Computed values

DFT-PBEsol gives CaMgHg2As2 in P1 (remark: doubtful: the cell and its end members may not have kept one structure) a mixing energy relative to CaHgAs and MgHgAs in the C2/m structure of 47.62 meV atom⁻¹.